Simulation summary

* Ba2CuZn6Al (space group R-3m): r²SCAN quadrupole coupling size (Cu) 5.13 MHz, highest NQR line (Cu) 2.56 MHz, field gradient Vzz (Zn) -5.24 ×10²¹ V/m², field gradient's asymmetry (Zn) 0.10, quadrupole coupling size (Zn) 15.5 MHz, highest NQR line (Zn) 4.63 MHz
* C8H5F (space group P21): HSE calculated least direct gap 4.59 eV, calculated band gap with spin-orbit coupling 4.52 eV
* Na3CeF8 (space group Pm-3m): r²SCAN colour CIELAB (L*) 20, colour CIELAB (a*) -3, colour CIELAB (b*) -6, colour CIELAB (C*) 6
* CdPoI6 (space group C2/m): r2SCAN+rVV10 field gradient Vzz (Cd) -0.178 ×10²¹ V/m², field gradient's asymmetry (Cd) 0.77, field gradient Vzz (Po) 3.47 ×10²¹ V/m², field gradient's asymmetry (Po) 0.01
* Ba2Eu2Cu2Ti2O11 (space group P4/mmm): r2SCAN+U states at the Fermi level per eV per atom of its element (Ba 5d) 0.008, states at the Fermi level per eV per atom of its element (Eu 5d) 0.010, states at the Fermi level per eV per atom of its element (Eu 4f) 1.93, states at the Fermi level per eV per atom of its element (Cu 3d) 0.098, states at the Fermi level per eV per atom of its element (Ti 3d) 0.012, states at the Fermi level per eV per atom of its element (O 2p) 0.14
* C24H20Br2N2O4 (space group P-1): r2SCAN+rVV10 mean electron mass 3.60 m_e
* K2ZrS3 (space group Cmcm): r2SCAN+rVV10 electron mass (along c) 0.32 m_e, electron mass (along a) 1.9 m_e, electron mass (along b) 4.5 m_e
* Au4Zn3Al (space group I4/mmm): r²SCAN mean Bader charge (Au) -0.93 e, mean Bader charge (Zn) 0.61 e, mean Bader charge (Al) 1.87 e
* Y6BiAs2Te3 (space group C2/m): r2SCAN+rVV10 reflectance (450 nm) 32 %, reflectance (550 nm) 27 %, reflectance (633 nm) 26 %, reflectance (650 nm) 26 %
* InGa2Br8 (space group C2/m): HSE calculated band gap 0.9 eV
* SmCr4Al8 (space group I4/mmm): r²SCAN plasma frequency 2.10 eV, rms Fermi velocity 3.31 ×10⁵ m/s, resistivity times mean free path 38.1 ×10⁻¹⁶ Ω m², lowest plasma frequency 1.62 eV, highest plasma frequency 2.30 eV, resistivity times mean free path along best axis 32.3 ×10⁻¹⁶ Ω m²
* RbAtF (space group I4/mmm): r2SCAN+rVV10 volume 31 Å³/atom
* AgGeTe2 (space group Pmn21): r2SCAN+rVV10 states at the Fermi level per eV per atom of its element (Ag 4d) 0.21, states at the Fermi level per eV per atom of its element (Ge 4s) 0.10, states at the Fermi level per eV per atom of its element (Ge 4p) 0.16, states at the Fermi level per eV per atom of its element (Te 5s) 0.019, states at the Fermi level per eV per atom of its element (Te 5p) 0.64
* KNiP3O9 (space group R3): r2SCAN+U Curie temperature 0.63 K, mean field temperature 1.1 K, Curie Weiss temperature 1.1 K, magnon bandwidth 0.77 meV
* VCrFe6 (space group Pm-3): r²SCAN permittivity at 633 nm (ε1) 3.6, permittivity at 633 nm (ε2) 37
* La3IrPt (space group C2/m): r²SCAN (remark: metallic, and in good metals electrons carry most of the heat) bulk over shear modulus 3.15, longitudinal sound speed 3.04 km/s, transverse sound speed 1.44 km/s, mean sound speed 1.62 km/s, Debye temperature 153 K, minimum lattice thermal conductivity 0.33 W/(m K)
* KWO2F3 (space group Imma): r²SCAN gap slope with pressure 4.5 meV/GPa, calculated gap slope with log volume -0.12 eV, calculated least direct gap slope with log volume -0.09 eV, hydrostatic bulk modulus 25.7 GPa
* Ca2YNpN4 (space group P2/m): r²SCAN mean electron mass 1.40 m_e
* C5H4CuO4 (space group P41212): r2SCAN+rVV10 nearest neighbours (H–C) 1.08 Å, nearest neighbours (C–O) 1.26 Å, nearest neighbours (C–C) 1.47 Å, nearest neighbours (Cu–O) 1.92 Å
* Ba2ZnSnTe5 (space group Cmc21): r2SCAN+rVV10 density 5.83 g/cm³
* Tl2Sr3O6 (space group Pbam): r²SCAN energy of formation -2.0 eV/atom
* Ti4Co3Ni (space group R-3m): r²SCAN nearest neighbours (Ti–Co) 2.58 Å, nearest neighbours (Ti–Ni) 2.59 Å
* MnP2O6 (space group C2/c): HSE calculated least direct gap 5.58 eV
* NbPd9Al2 (space group P4/mmm): r²SCAN resistivity times mean free path along worst axis 29.2 ×10⁻¹⁶ Ω m²